Calculated properties

## monoclinic Al2AsGa2P3 (Pm, #6), Ga_i (q = 0) defect, 32-atom host supercell, chemical potentials taken from the elemental phases
DFT (LDA) results
remark: doubtful: it includes the strain energy of another functional's geometry
defect formation energy: 2.7 eV

## monoclinic CdHg5Se2Te4 (Cm, #8), Va_Te (q = 0) defect (site 1 of 4), 36-atom host supercell, chemical potentials taken from the elemental phases
DFT-r2SCAN results
remark: doubtful: it includes the strain energy of another functional's geometry
defect formation energy: 1.2 eV

## cubic intermetallic VRu2Ga (Fm-3m, #225), neutral vanadium-on-gallium antisite, 32-atom host supercell, chemical potentials taken from the elemental phases
DFT-HSE06 results
remark: doubtful: it includes the strain energy of another functional's geometry
defect formation energy: 1.7 eV

## trigonal Pt3SSe7Sn (P3m1, #156), Va_Se (q = 0) defect (site 4 of 7), 36-atom host supercell, chemical potentials taken from the elemental phases
DFT-r2SCAN results
remark: doubtful: it includes the strain energy of another functional's geometry
defect formation energy: 1.8 eV